Calculated properties

[DFT (LDA)] CaMg2PAs in P3m1: elastic constant C13 = 31.54 GPa, elastic constant C33 = 99.48 GPa, elastic constant C44 = 48.97 GPa, Poisson's ratio (Hill average) = 0.212, longitudinal speed of sound in a polycrystal = 6.246 km/s, transverse speed of sound in a polycrystal = 3.777 km/s
[DFT-r2SCAN] intermetallic IrRh in R3̄m: elastic constant C13 = 168.1 GPa, elastic constant C33 = 640.5 GPa, elastic constant C44 = 180.8 GPa, Poisson's ratio (Hill average) = 0.248, longitudinal speed of sound in a polycrystal = 5.864 km/s, transverse speed of sound in a polycrystal = 3.396 km/s